## clean AlN(000-1) with a 2×2 Al-adatom reconstruction, reaction SiH2Cl2(g) → SiH2Cl* + Cl* (dissociative adsorption; SiH2Cl goes to the N rest atom and Cl to the Al adatom) at an adatom and the nearest rest atom (bare Al and bare N), slab model with a 1.00 nm² lateral cell
r²SCAN+rVV10 results
length of the new Si-N bond in the product: 1.71 Å
length of the new Cl-Al bond in the product: 2.12 Å